Q: What does r²SCAN+D3(BJ) give for aluminum niobate (AlNbO4) (Cmmm, no. 65)?
A: The electron effective mass m* is 0.93 m_0.